compound, space group, functional, result, experiment
cesium indium molybdenum fluoride CsIn2MoF8, P-1, r2SCAN+U, quadrupole coupling size (In) 500 MHz; highest NQR line (In) 82.9 MHz; field gradient Vzz (Mo) 3.97 ×10²¹ V/m²; field gradient's asymmetry (Mo) 0.54; quadrupole coupling size (Mo) 2.11 MHz; highest NQR line (Mo) 0.602 MHz, -
tricalcium uranate, P2_1/c, DFT-r2SCAN, energy above hull 25 meV/atom; cohesive energy 6.27 eV/atom; density 5.34 g/cm³; formation energy with spin-orbit coupling -3.424 eV/atom, "Ca3UO6 (phase not stated): formation enthalpy -3305.4 kJ/mol (298.15 K, solution calorimetry)"
cesium potassium uranium fluoride CsK2UF6, R3, r2SCAN+U, site moments (U) 2.45 μB, -
scandium cobalt germanide ScCo4Ge6, I-42m, DFT-r2SCAN, colour CIELAB (L*) 76; colour CIELAB (a*) -2; colour CIELAB (b*) 1; colour CIELAB (C*) 2, -
intermetallic Sc5Mg2Ir2In, P4/mbm, DFT-r2SCAN, absorption of a small sphere in water (400 to 700 nm) 19 μm²/μm³; absorption of a small sphere in water (700 to 1350 nm) 7.4 μm²/μm³, -
bismuth palladium rhodium oxide Bi2Pd3RhO8, P-1, DFT-r2SCAN, resistivity times mean free path along worst axis 134 ×10⁻¹⁶ Ω m², -
Cu6GeMoS8, F-43m, DFT-r2SCAN, shear modulus 26.0 GPa; Young's modulus 70.8 GPa; Poisson ratio 0.36; density 4.62 g/cm³; hydrostatic bulk modulus 86.0 GPa; universal anisotropy index 0.54, -
Ta6RhSb, Pm-3, DFT-r2SCAN, unscreened plasma energy of free electrons 2.72 eV; lowest plasmon 21.44 eV; plasmonic quality −ε1/ε2 at 633 nm 0.15; sunlight absorbed by an opaque piece 38 %; daylight through a 10 nm film 14 %; mean interband ε2 from 800 to 2500 nm 45, -